Simulation summary

At the r2SCAN+rVV10 level, TiGe (titanium germanide) (Cmcm) shows a bulk modulus of 138 GPa.